Simulation summary

TaW3Se8 [Pmm2], neutral Ta-on-W antisite (site 3 of 3), 24-atom cell by r²SCAN+D3(BJ) → density of states within about 0.4 eV of the Fermi energy 0.393 states/eV per atom
V2Mo13 [P-1] by HSE12s → density of states within about 0.4 eV of the Fermi energy 0.419 states/eV per atom